DFT results

Within HSE12, a (010)-oriented surface of AlIn₂NiIr₂Ti₃ (Amm2) (19.0 Å slab) is found to have a density of states within about 0.2 eV of the Fermi level of 0.248 states/eV per atom.
Within HSE06 hybrid DFT, AlZn₃Pt₄ (Fmmm) is found to have a density of states within about 0.4 eV of the Fermi level of 0.183 states/eV per atom.
Within WC, rock-salt TiO is found to have a density of states within about 0.4 eV of the Fermi level of 0.674 states/eV per atom.
Within r2SCAN meta-GGA, the (110) surface of TiAg2Al (P4/mmm) (6.3 Å film) is found to have a work function of 4.3 eV.
The (100) surface of CaMn2NP (Cmcm) (7.1 Å film) was studied in BEEF-vdW, where its density of states within about 0.2 eV of the Fermi level equals 0.673 states/eV per atom and its largest spin moment on one atom equals 2.795 μB.
Within GGA-PBEsol, EuHBr (P4/nmm) is found to have a net moment of 2.3 μB per atom.
VTa₃Se₁₀ (Pm) was studied in rev-vdW-DF2, where its energy of formation equals -0.4 eV per atom.
Within PBEsol+DMFT, O substituting for N in GaFe₇N₂ (Fm3̄m) (substitution level 1/8) is found to have a largest lasting moment of a d shell in the paramagnet of 2.575 μB and a largest instantaneous moment of a d shell of 2.804 μB.
Within GGA-PBEsol, the (010) surface of SrCa5Se6 (C2/m) (12.6 Å film) is found to have an ionization potential of 4.4 eV.
Within r2SCAN meta-GGA, FeY₄Ge₈ (Pmm2) is found to have a density of states within about 0.4 eV of the Fermi level of 0.411 states/eV per atom, a spin polarisation near the Fermi level of -15.83 % and a largest spin moment on one atom of 2.132 μB.
C substituting for N (next to 4 Sc and 2 Y) in YSc2N3 (Pmmn) (2.78% C) was studied in r2SCAN meta-GGA (remark: doubtful: the moment doesn't fit the electron count, so bands are partly filled on this k-mesh), where its net spin moment of the cell equals 0.705 μB and its largest spin moment on one atom equals 0.255 μB.
Within r2SCAN meta-GGA, a neutral Ta vacancy defect (site 1 of 2) in Ta₃NaK₂O₉ (P3̄m1) (45 atoms per supercell) is found to have a mean outward shift of the defect site's first shell of neighbours of 0.363 Å and a largest shift of a host atom of 1.138 Å.
Te substituting for I in BaH4O2I2 (C2/c) (1 in 8) was studied in AM05 (remark: doubtful: it includes the strain energy of another functional's geometry), where its substitution energy equals 2.3 eV.
Within GGA-PBEsol, a (100)-oriented surface of PdRuLaSi₂ (I4̄m2) (10.3 Å slab) is found to have a density of states within about 0.2 eV of the Fermi level of 0.523 states/eV per atom.
Within GGA-PBEsol, In₂Pd₂Sc (P3̄m1) is found to have a density of states within about 0.4 eV of the Fermi level of 0.365 states/eV per atom.
In2GaAl3Sb6 (P1) was studied in r2SCAN meta-GGA, where its lattice constant a equals 6.291 Å, its lattice constant b equals 7.697 Å and its lattice constant c equals 8.902 Å.
A 2D form of Mo₂HfO₈ was studied in TASK, where its ionization potential equals 9.4 eV.
A (112̄0)-oriented surface of ordered SnS₀.₂Te₀.₈ (R3̄m) (4.4 Å slab) was studied in DFT-LDA, where its electron affinity equals 4.0 eV.
Within optPBE-vdW, a film, in (110) orientation, of Al₄CuCoRu₂ (thickness of about 8 Å, with substitution of the outermost Al by Ir) is found to have a density of states within about 0.2 eV of the Fermi level of 0.871 states/eV per atom, a spin polarisation near the Fermi level of -14.57 % and a largest spin moment on one atom of 1.176 μB.
Within HSE06 hybrid DFT, CsAg3Se2 (C2/m) is found to have a calculated widest gap near the Fermi level of 0.989 eV and a calculated gap between filled and empty levels of 0.989 eV.
Within DFT-LDA, a (110)-oriented surface of ZnAu₂Hf (Fm3̄m) (9.2 Å slab) is found to have a work function of 4.4 eV.
ordered Ga₀.₂Al₀.₈P₀.₄Sb₀.₄As₀.₂ (C2) was studied in r2SCAN meta-GGA, where its mean electron mass equals 0.25 electron masses.
A (001)-oriented surface of ferberite (WFeO₄) (P2/c) (4.9 Å slab) was studied in BEEF-vdW, where its electron affinity equals 5.4 eV.
Pb substituting for In in Au4InBi (Cmcm) (12.5% Pb) was studied in GGA-PBEsol (remark: doubtful), where its density of states within about 0.4 eV of the Fermi level equals 0.328 states/eV per atom.
Ba substituting for Sr in SrRuCoAs2 (I-4m2) (1 in 5) was studied in AM05, where its density of states within about 0.4 eV of the Fermi level equals 0.489 states/eV per atom.
Zn substituting for Pt (4-fold site) in YPt4Ga2Al (R-3m) (1 in 16) was studied in r2SCAN meta-GGA, where its lattice constant a equals 4.270 Å, its lattice constant c equals 25.61 Å, its mean distance from the doped site to its 4 nearest neighbours equals 2.552 Å and its change in volume per atom equals -0.187 %.
Within WC, a (100)-oriented surface of GeO₂ (Pna2₁) (5.2 Å slab) is found to have an electron affinity of 4.4 eV.
Al₃NbTi₂ (Cmmm) was studied in r2SCAN meta-GGA, where its density of states within about 0.2 eV of the Fermi level equals 0.615 states/eV per atom.
A (100)-oriented surface of GaAuNi₂ (Pmma) (8.9 Å slab) was studied in GGA-PBEsol, where its surface energy equals 1.8 J/m².
Within r2SCAN+D3(BJ)+SOC, TaHfN (P4/nmm) is found to have a density of states within about 0.2 eV of the Fermi level of 0.444 states/eV per atom.
BiSr₄SbBr₂ (P2₁/m) was studied in HSE06 hybrid DFT, where its mean distance from Bi to its 6 nearest neighbours equals 3.281 Å.
Within PET-OMat-S (machine-learned potential), Cu₂Ir (P3̄m1) is found to have a shear modulus (Hill average) of 82.96 GPa, a Young's modulus (Hill average) of 219.0 GPa, an elastic constant C11 of 371.0 GPa, an elastic constant C12 of 158.9 GPa, an elastic constant C13 of 114.5 GPa and an elastic constant C33 of 317.9 GPa.